At the r2SCAN meta-GGA level, a (110) slab of Cu2HgGeS2Se2 (Fmm2) (5.6 Å thick film) shows a VBM depth below vacuum of 5.81 eV.